DFT-LDA gives InB2Sb3 in Fmm2 (remark: doubtful: it includes the strain energy of another functional's geometry) a formation energy of 0.77 eV per atom. DFT (PBE) gives Pb3Nb2O8 in C2 a formation energy of -1.96 eV per atom. PET-OMat-S (machine-learned potential) predicts that Al2PAs in Cm has a formation energy of -0.55 eV per atom. DFT (PBEsol) predicts that CoSiC in F-43m has a formation energy of 0.76 eV per atom. DFT (PBE) gives Sr2Zr2O3S3 in Pmmm a formation energy of -2.34 eV per atom. Experiment gives LiBr (cubic, Fm-3m) a formation enthalpy of -350 kJ/mol. PBE+D3(BJ) gives wurtzite LiBr a formation energy of -1.76 eV per atom. DFT (PBE) gives TiSnAs2Te2 in Imm2 a formation energy of -0.25 eV per atom. PET-OMat-S (machine-learned potential) gives RuNiAl2 in P4/mmm a formation energy of -0.69 eV per atom. SevenNet-l3i5 (machine-learned potential) gives Pb4S3Se in C2/m a formation energy of -0.55 eV per atom. MACE-MPA-0 (machine-learned potential) gives Na4RuO4 in I4/m a formation energy of -1.39 eV per atom. r2SCAN meta-GGA gives ZrTa3C4 in C2/m a formation energy of -0.82 eV per atom. rev-vdW-DF2 gives HfIr3Rh3As4 in Amm2 a formation energy of -0.22 eV per atom.